{"formula": "C15H13IN2OS", "sg": "P-1", "xc": "hybrid DFT (HSE06)", "theoretical energy gap [eV]": 3.06}
{"formula": "CoOF3", "sg": "C2/m", "xc": "hybrid DFT (HSE06)", "theoretical energy gap [eV]": 2.78}
{"formula": "BaCu2SnSe4", "sg": "Ama2", "xc": "hybrid DFT (HSE06)", "theoretical energy gap [eV]": 1.57, "measured": "band gap 1.8 eV"}
{"formula": "AcCl3", "sg": "P63/m", "xc": "hybrid DFT (HSE06)", "theoretical energy gap [eV]": 6.37}